First-principles data

## tetragonal In$_{6}$ZrAl [P4/mmm, No. 123], lattice parameters set to MgZrIn$_{6}$ values
GGA-PBEsol results
phonon-limited basal-plane resistivity at room temperature: 40.06 μΩ·cm
phonon contribution to the c-axis resistivity at room temperature: 18.57 μΩ·cm
electron-phonon coupling strength λ: 0.463
mean free path of electrons at room temperature: 7.124 nm

## rhombohedral Al$_{3}$RuTa$_{2}$ [R$\bar{3}$m, No. 166], lattice parameters set to Hf$_{2}$RuAl$_{3}$ values
GGA-PBEsol results
phonon-limited basal-plane resistivity at room temperature: 75.92 μΩ·cm
phonon contribution to the c-axis resistivity at room temperature: 103.9 μΩ·cm
electron-phonon coupling strength λ: 1.001
mean free path of electrons at room temperature: 1.849 nm

## hexagonal RuNbZrC [P6$_{3}$mc, No. 186]
r²SCAN results
phonon-limited basal-plane resistivity at room temperature: 60.92 μΩ·cm
phonon contribution to the c-axis resistivity at room temperature: 85.78 μΩ·cm
electron-phonon coupling strength λ: 0.997
mean free path of electrons at room temperature: 2.958 nm

## body-centered cubic Ta, (111)-plane biaxial strain: -1.5%, cell clamped out of plane
GGA-PBEsol results
phonon-limited basal-plane resistivity at room temperature: 11.33 μΩ·cm
phonon contribution to the c-axis resistivity at room temperature: 11.32 μΩ·cm
electron-phonon coupling strength λ: 0.918
mean free path of electrons at room temperature: 3.926 nm
observed: unstrained Ta (Im-3m): electron–phonon coupling constant 0.69 (empirical, from tunnelling, Tc and specific heat); unstrained Ta (bcc, Im-3m): resistivity 13.1 μΩ cm (300 K); unstrained Ta (body-centered cubic, Im-3m): resistivity 13.5 μΩ cm (293 K)